Calculated properties

crystal; case; theory; substitution energy [eV]
full-Heusler Co2MnGa; zinc-on-cobalt substitution, 1 out of 16; r²SCAN; 0.04